DFT results

Formula & Symmetry & System & Functional & Remark & Result & observed \\
\hline
VNb$_{2}$MoSi$_{8}$ & P4/mmm, No. 123 & - & PET-OMat-S (machine-learned potential) & - & softest optical mode frequency at q = 0 (negative if unstable) 103.7 1/cm & - \\
KCuTiN2 (potassium copper titanium nitride) & No. 115 & +1% equibiaxial strain in (001) & GGA-PBEsol & - & softest optical mode frequency at q = 0 (negative if unstable) 89.27 1/cm & - \\
MgCd$_{2}$ZnO$_{4}$ & P3m1, No. 156 & - & GGA-PBEsol & - & softest optical mode frequency at q = 0 (negative if unstable) 38.21 1/cm & - \\
Y$_{2}$Sc$_{3}$Al$_{2}$N$_{7}$ & R3m, No. 160 & - & PET-MAD-S 1.6+D3(BJ) (machine-learned potential) & - & softest optical mode frequency at q = 0 (negative if unstable) 90.16 1/cm & - \\
In$_{2}$SbP & P$\bar{4}$m2, No. 115 & - & SevenNet-l3i5 (machine-learned potential) & - & softest optical mode frequency at q = 0 (negative if unstable) 56.01 1/cm & - \\
GeBiSbSe$_{4}$ & I$\bar{4}$m2, No. 119 & - & PET-OMAD-S (machine-learned potential) & - & softest optical mode frequency at q = 0 (negative if unstable) -113.7 1/cm & - \\
Mg2AgSn2 & I41/amd & - & SevenNet-0 (machine-learned potential) & doubtful: it relaxed to a cell whose proportions differ from the given one's by over 8% & softest optical mode frequency at q = 0 (negative if unstable) 19.39 1/cm & - \\
MgCd$_{2}$HgTe$_{4}$ & Cm, No. 8 & - & MACE-MPA-0+D3(BJ) (machine-learned potential) & - & softest optical mode frequency at q = 0 (negative if unstable) 20.16 1/cm & - \\
Hf$_{2}$Nb & P$\bar{3}$m1, No. 164 & - & PET-OMat-S (machine-learned potential) & - & softest optical mode frequency at q = 0 (negative if unstable) -68.03 1/cm & - \\
Mg$_{5}$S$_{2}$Se$_{2}$Te & R3m, No. 160 & - & PET-OMat-S+D3(BJ) (machine-learned potential) & - & softest optical mode frequency at q = 0 (negative if unstable) 30.80 1/cm & - \\
PbSnSeTe & R3m & -2.4% biaxial strain in the (0001) plane & PET-OMat-S (machine-learned potential) & - & softest optical mode frequency at q = 0 (negative if unstable) 52.62 1/cm & - \\
2H-SiC & P63mc & -1.5% biaxial strain in the (0001) plane & CHGNet 0.3.0 (machine-learned potential) & - & softest optical mode frequency at q = 0 (negative if unstable) 177.7 1/cm & - \\
FeP$_{2}$ & Pnnm, No. 58 & cell parameters taken from FeAs$_{2}$ & GGA-PBEsol & - & softest optical mode frequency at q = 0 (negative if unstable) 168.1 1/cm & - \\
AlInN$_{2}$ & R$\bar{3}$m, No. 166 & - & DFT-LDA & - & softest optical mode frequency at q = 0 (negative if unstable) 188.4 1/cm; average ε$_{∞}$ 7.079 & - \\
HfVS$_{4}$ & Pc, No. 7 & - & MACE-MPA-0 (machine-learned potential) & - & softest optical mode frequency at q = 0 (negative if unstable) 64.91 1/cm & - \\
AsGaN2 & P3m1 & on the lattice of InGaN2 & MACE-MPA-0 (machine-learned potential) & - & softest optical mode frequency at q = 0 (negative if unstable) -38.65 1/cm & - \\
MgZnSe$_{2}$ & P$\bar{4}$m2, No. 115 & - & DFT-LDA & - & softest optical mode frequency at q = 0 (negative if unstable) 70.18 1/cm; average ε$_{∞}$ 6.021; static refractive index n(0) averaged over directions 2.454 & - \\
CoPtNi & P3m1, No. 156 & - & SevenNet-0 (machine-learned potential) & - & softest optical mode frequency at q = 0 (negative if unstable) 84.01 1/cm & - \\
ZrSiS & P4/nmm, No. 129 & +0.8% (110) biaxial strain & GGA-PBEsol & - & softest optical mode frequency at q = 0 (negative if unstable) 131.5 1/cm & - \\
GeSi$_{3}$O$_{8}$ & Cmmm, No. 65 & -0.8% (001) biaxial strain & GGA-PBEsol & - & softest optical mode frequency at q = 0 (negative if unstable) 196.8 1/cm; average ε$_{∞}$ 3.659; static refractive index n(0) averaged over directions 1.913 & - \\
WS$_{2}$ & P6$_{3}$/mmc, No. 194 & +1.5% (0001) biaxial strain & PBE+D3(BJ) & - & softest optical mode frequency at q = 0 (negative if unstable) 28.13 1/cm; average ε$_{∞}$ 11.81 & unstrained WS2 (3R, R3m): electronic permittivity 6.8 (along c, from reflectance at 0.83 um, at liquid-nitrogen temperature) \\
antiperovskite Y$_{3}$InC & - & +2.4% (110) biaxial strain & PET-OMat-S (machine-learned potential) & - & softest optical mode frequency at q = 0 (negative if unstable) 82.78 1/cm & - \\
In$_{2}$PAs & P$\bar{4}$m2, No. 115 & - & r²SCAN & - & softest optical mode frequency at q = 0 (negative if unstable) 60.71 1/cm & - \\
CdZnSSe & P3m1, No. 156 & -0.8% [0001] uniaxial strain & Stillinger-Weber (force field) & - & softest optical mode frequency at q = 0 (negative if unstable) 93.86 1/cm & - \\